Computed values

With rev-vdW-DF2, we obtain for the band of the twist of NH2 bonded to Hf and Si (mixed with the wag of NH2 bonded to Hf and Si; 2 modes per cell) at the reacting site after the step N-H* + HfCl4 → N-HfCl3* + HCl on β-Si3N4(0001) with 6.0 NH2 and 6.0 NH per nm² (1.5 nm² cell) (remark: such values missed their lab check in r2SCAN+rVV10; the product may have lower forms) an ω_harm (intensity-weighted mean) of 953 cm^-1. With DD-PBE0 on HSE06 geometries, we obtain for a pair made of P on the Si site and N on the O site (PSi–NO) in zircon-type ZrSiO4 (charge +1, spin 1/2, about Cs symmetry, nucleus: P with 3 O at 1.54 Å and 1 N at 1.63 Å, part of the defect, 1.63 Å from the atom with the most spin) (remark: the isotropic part lacks core polarization) an A_iso(³¹P) of -87.2 MHz and an anisotropic part of the ³¹P hyperfine tensor, (A∥ − a_iso)/2 of -2.12 MHz.